| Formula | Space group | Case | Functional | Remark | Result |
|---|---|---|---|---|---|
| ruthenium deposition on the (0001) face of Ru by thermal ALD cycles of Ru(acac)2(CO)2/O2/CH3OH | - | doses: 10 Pa for 2 s then 100 Pa for 10 s then 100 Pa for 10 s, with 5 s purges, acac: acetylacetonate | a mean-field microkinetic model on rev-vdW-DF2 (worse than guessing on published processes) | this model missed its lab check; the model has no sink for the precursor's carbon, so any that stays limits growth; self-limited growth | net growth per cycle (GPC) of Ru at 100 °C 0.27 atoms/nm²; net growth per cycle (GPC) of Ru at 200 °C 1.3 atoms/nm²; net growth per cycle (GPC) of Ru at 300 °C 1.8 atoms/nm²; net growth per cycle (GPC) of Ru at 400 °C 1.5 atoms/nm² |
| TiO2 | P42/mnm | cleavage on the (110) plane, rutile-type structure, cut between atomic planes 0.71 Å apart, with O outermost on both sides | r2SCAN meta-GGA | - | energy per unit area to pull the two half-crystals rigidly apart by 1.4 Å 2.599 J m⁻²; energy per unit area to pull the two half-crystals rigidly apart by 1.9 Å 2.951 J m⁻²; energy per unit area to pull the two half-crystals rigidly apart by 2.6 Å 3.172 J m⁻²; energy per unit area to pull the two half-crystals rigidly apart by 3.6 Å 3.282 J m⁻²; decohesion energy for complete rigid separation 3.333 J m⁻² |
| B at the Σ5 (210)[001] symmetric tilt grain boundary in bcc Mo | - | one solute atom per 0.89 nm² | r2SCAN meta-GGA | only its sign was checked against measurements | Rice-Wang embrittlement energy per solute atom, signed negative for embrittlers and positive for cohesion enhancers, solute not redistributed after cleavage 0.26 eV; change in the Griffith work of interfacial separation due to the solute (solute left at the site where cleavage finds it) 0.05 J m⁻² |
| Al(NMe2)3 adsorbed on bare W(110) | - | coverage 0.88 per nm², intact | r²SCAN+rVV10 | - | shortest bond length between an Al atom of the adsorbate and an W atom of the surface 2.65 Å; shortest bond length between an N atom of the adsorbate and an W atom of the surface 2.37 Å; largest Δr(Al–N) upon adsorption 0.141 Å; largest Δr(C–N) upon adsorption 0.027 Å |
| tetragonal ZrO2 in P42/nmc with Ge at 6.25% of the cation sites and uncompensated O vacancies at 3.12% of the O sites | - | 0 GPa, Zr30Ge2O62 quasirandom supercell, single configuration | HSE06 on r²SCAN+rVV10 geometries | not checked against measurements | highest occupied energy level vs. that of the polar Pca2_1 polymorph, aligned on the anions 0.35 eV; CBM position referenced to the CBM of the polar Pca21 phase, using anion alignment 0.52 eV |
| wurtzite ZnO | P63mc | interstitial Cu, charge +1, no free-carrier scattering, 1e20 defects/cm³, 300 K, relaxation-time approximation | PBEsol (partly with r²SCAN force constants) + T-matrix and Boltzmann transport | the same calculation in r2SCAN missed its lab check on dopants that give free carriers; the defect's scattering is probably a little low | phonon frequency at 50% thermal conductivity accumulation 2.1 THz; Λph at 50% cumulative κph 55 nm |
| an isolated pair of neutral Pt and Bi atoms | - | lowest electronic state found, relative to the separate atoms | scalar-relativistic PBE0 | not checked against measurements; lacks spin-orbit coupling, which matters here | E_int at R = 1.2 Å 164.9 eV; E_int at R = 1.3 Å 106.9 eV; E_int at R = 1.4 Å 68.59 eV; E_int at R = 1.5 Å 43.37 eV; E_int at R = 1.6 Å 26.42 eV; E_int at R = 1.8 Å 8.156 eV |
| dissociative electron ionisation of an isolated BiOF molecule giving neutral BiF, O⁺ and 2 outgoing electrons | - | - | PBE0-D3(BJ)//ωB97X-D3(BJ) | not checked against measurements | thermochemical onset at 0 K 17.26 eV |
| clean (001) surface of C54-TiSi2 | - | reaction [C6H6N]* + Ru(tmm)(CO)3 → [C6H6N]Ru(tmm)(CO)2* + CO (Ru(tmm)(CO)3 = tricarbonyl(trimethylenemethane)ruthenium) at a full inhibitor layer of aniline (bound by aniline → C6H6N* + H*; 4.5 per nm²), less one molecule per cell,, A = 1.57 nm² per cell | optB88-vdW//r²SCAN+rVV10 | not checked against measurements; from a constrained structure, not a true saddle; the slab has a lower form | ETS relative to the separated reactants 2.35 eV; ΔE‡ (from the adsorbed state) 3.18 eV |
| reaction Cu(hfac)2* → Cu(hfac)* + hfac* on Al-terminated θ-CuAl2(001) precovered with 0.5 hfac per nm² | - | 1.83 nm² cell, hfac: hexafluoroacetylacetonate | harmonic transition-state theory on RPBE//rev-vdW-DF2 | an adsorbed state may be short-lived; it may split as it lands; the surface itself rearranges; no saddle was found on the path; may be too fast, as any rise to the separated fragments isn't counted | log10(kf/s⁻¹) at 200 °C 13.0; log10(kf/s⁻¹) at 300 °C 13.1; log10(kf/s⁻¹) at 400 °C 13.1 |
| scission of SiH2* into SiH* and H* on the (100) face of the δ phase of Ni2Si terminated by Ni (axes b < a < c) | - | - | optB88-vdW//rev-vdW-DF2 | the same calculation in rev-vdW-DF2 missed its lab check; the surface itself rearranges | activation barrier relative to the adsorbed reactant 0.37 eV |
| CH3CH(CH2)OH* dissociation to CH3CH(CH)OH* + H* at the (0001) surface of cobalt | - | - | harmonic transition-state theory on rev-vdW-DF2 | this method missed its lab check on barriers | log10(kf/s⁻¹) at 200 °C 9.9; log10(kf/s⁻¹) at 300 °C 10.5; log10(kf/s⁻¹) at 400 °C 10.9; common logarithm of the rate constant of the back reaction in s⁻¹ per site, at 300 °C and unit coverages 7.8 |
| interstitial H at the Σ3 (111)[1-10] symmetric tilt grain boundary in CsCl-type RuAl | - | 6.49 solute atoms per nm² | PBEsol + Landauer transport | the same calculation in r2SCAN missed its lab check on pure metals' clean boundaries; may not be converged | solute contribution to the specific grain boundary resistance 0.27 fΩ m²; RA 1.76 fΩ m²; 1 − T̄ (T̄ = mean electron transmission probability) 71.0 %; area-normalized Landauer conductance 0.4023 ×10¹⁵ S/m² |
| otherwise H-saturated Ge(110) surface | - | band of the antisymmetric Si-H stretch of SiH3 bonded to Si (one mode per cell) at the reacting site after the step Si2H6(g) → Si2H5* + H* (at two bonded surface atoms (bare Ge and bare Ge)), in-plane cell area of 1.4 nm² | r²SCAN+rVV10 | not checked against measurements; this method's intensities are noisy on Si and Ge, and weak ones by twofold or more; the product may have lower forms | out-of-plane IR intensity per cell 1.6 km/mol |
| amorphous MoO3, OH coverage 4.1 nm⁻² (native MoOx model) | - | MoCl5 adsorbed on a full inhibitor layer of butanethiol (bound by BuSH + OH* → C4H9S* + H2O; 4.1 per nm²), A = 1.46 nm² per cell | transition-state theory on optB88-vdW//r²SCAN+rVV10 | not checked against measurements; one patch of a glass that a learned potential made; with estimated vibrations | Arrhenius Ea for molecular desorption at 400 °C 0.82 eV; log10 of the molecular desorption rate constant in s⁻¹ at 250 °C 8.6; log10 of the molecular desorption rate constant in s⁻¹ at 400 °C 10.4; log10 of the molecular desorption rate constant in s⁻¹ at 550 °C 11.5 |
| CoAl | Pm-3m | free-standing 1.26 nm diameter [111] nanowire, 54-atom Al27Co27 repeat unit | r²SCAN on rescaled PBEsol geometries | not checked against measurements | per-atom excess energy E_exc vs. bulk (0 K) 0.583 eV/atom; (E − E_bulk)/A at 0 K (A the nominal surface area) 2.61 J m⁻² |
| the gas-phase dissociative ionization e⁻ + Zr(O)H2 → Zr(O)H + H⁺ + 2 e⁻ | - | - | r²SCAN-D4//ωB97X-D3(BJ) | not checked against measurements | thermochemical onset at 0 K 16.45 eV |
| NH2 on the 2×1 reconstructed Si(100) surface terminated by one Cl per dimer atom | - | associative (non-dissociative) adsorption at 0.85 nm⁻² | RPBE-D3//r²SCAN+rVV10 | not checked against measurements; at best metastable, as a reacted form is lower in r2SCAN+rVV10; a bond of the surface opens | energy of adsorption, negative when adsorption is favorable -1.54 eV |
| O-covered Ir(111) (0.25 ML, fcc sites, 2×2) | - | Al atom (bonded to O and 2 C, and to O of the surface) of intact adsorbed AlMe2(OiPr), coverage 0.98 × 10¹⁴ cm⁻² | r²SCAN ΔSCF on r²SCAN+rVV10 geometries | its lab check passed, but had no case like this; its calibration, in a metal, may not carry over; at best metastable, as a reacted form is lower | BE(Al 2p3/2) relative to the Fermi edge with single-line experimental calibration 72.33 eV |
| 180° domain boundary on (10-10) in wurtzite AlP | - | zigzag-type domain wall, IDB* configuration, strained biaxially by +3% transverse to the polar axis | r²SCAN+rVV10 | this method missed its lab check | expansion perpendicular to the domain wall 6 pm |
| gas-phase reaction Al(C2H5)I2 → AlHI2 + C2H4 | - | - | PBE0-D3(BJ) | - | absolute value of the TS imaginary frequency 658 1/cm; stretched C-H bond length in the TS geometry (bond breaking) 1.751 Å; stretched Al-C bond length in the TS geometry (bond breaking) 2.104 Å; length of the forming Al-H bond in the transition state 1.649 Å |
| free pair of neutral nitrogen and bromine atoms | - | lowest unrestricted SCF solution located | scalar-relativistic Hartree-Fock | unlike r2SCAN's | net number of unpaired spins at a separation of 0.2 Å 2; net number of unpaired spins at a separation of 0.25 Å 2; net number of unpaired spins at a separation of 0.3 Å 4; net number of unpaired spins at a separation of 0.35 Å 4; net number of unpaired spins at a separation of 0.5 Å 2 |
| self-trapped holes (a peroxide at charge +2) in amorphous In-Ga-Zn oxide (In:Ga:Zn = 3:2:1) | - | on atoms within a few Å of an O site at the top of the valence band, originally bonded to Zn at 1.90 Å, Ga at 1.90 Å, Zn at 1.97 Å, In at 2.18 Å | HSE06 hybrid DFT | a learned potential made the glass; not checked against measurements, and a related check on crystals missed; a single hole may be bound too weakly; one site in one model; includes a lasting rearrangement of the glass | correlation energy U including structural relaxation -0.31 eV |
| gaseous Nb(OEt)2⁻ | - | triplet, anion of: diethoxoniobium | ωB97X-D3(BJ) | - | zero-point vibrational energy (ZPVE) 3.797 eV |
| AlH(CH3)2* → AlH(CH3)* + CH3* on Al-terminated Al3Ta(110) | - | - | rev-vdW-DF2 | this method missed its lab check | activation barrier relative to the adsorbed reactant 0.51 eV; ETS relative to the gas-phase reactant -1.19 eV |
| an O vacancy near the interface of Si4O5N2 on Si(001) | - | 3.4 Å into the amorphous Si4O5N2 from interface 2, at a site bonded to 2 Si | HISS | one site in one model; one charge is only metastable; the same calculation in HSE06 missed its lab check | thermodynamic transition level ε(+2/0) relative to the Si valence band maximum -0.34 eV; thermodynamic transition level ε(+1/0) relative to the Si valence band maximum -0.92 eV |
| Al at the position of one Hf atom in amorphous HfO2 between Ru(0001) electrodes | - | within the amorphous HfO2 layer, d = 8.5 Å from the electrode's outermost plane, interface 1, 7 O neighbours, 10.5×10¹³ cm^-2 | HSE06 hybrid DFT | one site in one model; the defect moves or rebonds away from this site; includes a wider rearrangement of the stack; run without spin; a hybrid's energy for a metal is a doubtful reference; not checked against measurements | E^f with the electron chemical potential at the electrode Fermi level, referred to elemental fcc Al and hcp Hf 1.44 eV |
| a free-standing (100) film of 8 cation layers cut from tetragonal (P42/nmc) HfO2 | - | indexed on a 3.6 × 3.6 × 5.2 Å cell, with 1 H2O taken up on each face per 37 Å² cell | r²SCAN on r²SCAN+rVV10 geometries | not checked against measurements; it may have no barrier to the lower form; sensitive to the arrangement of H; only metastable | unsigned vacuum potential jump ΔV_vac between opposite faces 1.11 eV |
| W on free-standing pristine 1L h-BN under +6% biaxial strain (tensile) | - | adatom binding site, substrate supercell of 72 atoms | r²SCAN+rVV10 | - | HOMO energy relative to the vacuum level on the atom's side -3.90 eV; LUMO energy relative to the vacuum level on the atom's side -2.25 eV |
| MoSi2 | I4/mmm | Mo-site Co (Co_Mo) | DFT (PBEsol) | not checked against measurements; it's magnetic in only some functionals | defect formation energy relative to the lowest-energy Co site at the Mo-rich limit where a native defect becomes spontaneous 3.30 eV; defect formation energy relative to the lowest-energy Co site at the Si-rich limit where a native defect becomes spontaneous 0.00 eV; relative formation energy of Co (most stable site = 0) at chemical potentials midway between the two limits 0.00 eV |
| H-passivated GaN(0001), except at the reaction site | - | reaction AlCl3(g) + NH2* → NH(AlCl2)* + HCl(g) (exchange with a surface group; the two bonds swap partners) at a surface Ga atom, 3/4 ML H, with an H-terminated Ga neighbour, 1.05 nm² supercell | rev-vdW-DF2//r²SCAN+rVV10 | not checked against measurements; no saddle was found; the surface rearranged as it relaxed | transition-state energy relative to the adsorbed state 2.13 eV; maximum uphill energy along the full pathway through desorption, from any state to any later one 2.13 eV |
| dissociative electron ionisation of an isolated IrO2(OH)2 molecule giving neutral IrO(OH)2, O⁺ and 2 outgoing electrons | - | - | CCSD(T)//ωB97X-D3(BJ) | not checked against measurements; a large triples correction | thermochemical onset at 0 K 16.73 eV |